DFT results

1. NbWGeSi3 in Cm, at 2 GPa: DFT (PBEsol) cell volume per atom 14.1 Å³ per atom
2. AlGa₂In₃N₆ in P3m1, no. 156: HSE06@PBE theoretical bandgap energy 1.20 eV
3. wurtzite ZnO in P63mc: HSEsol theoretical bandgap energy 2.31 eV [experiment: band gap = 3.37 eV (300 K)]
4. rutile germanium(IV) oxide in P4₂/mnm, no. 136: GW (G0W0 from PBEsol) theoretical bandgap energy 3.67 eV [experiment: band gap = 4.6 eV (rutile)]
5. Al₂Ga₂AsP₃ in Fmm2, no. 42: DFT (PBE) orientationally averaged effective hole mass (harmonic average) 0.248 m₀
6. δ′-dititanium nitride, biaxially strained by -1.6% in the (001) plane: PET-MAD-S 1.6 (machine-learned potential) elastic strain energy 8.452 meV/atom, average in-plane stress (tensile positive) -6.970 GPa
7. CsCl-type ZnEr, uniaxially strained by +2% along [110]: DFT (PBEsol) DOS within ~0.2 eV of E_F 2.392 states/eV per atom, average electron speed at the Fermi level 1.232 10⁵ m/s, electron spin polarization in an energy window around E_F -75.03 %, largest atomic spin magnetic moment 2.435 μB, elastic strain energy 2.353 meV/atom, uniaxial stress (tension positive) 1.831 GPa
8. delta-dinickel silicide: DFT (PBEsol) largest Ni–ligand distance in the first coordination shell 2.680 Å